We ran r2SCAN meta-GGA on monoclinic Nb₃Pd₂Ta₃ [C2/m, monoclinic] and found that its density of states at the Fermi energy including spin-orbit interaction is 0.87 per eV per atom.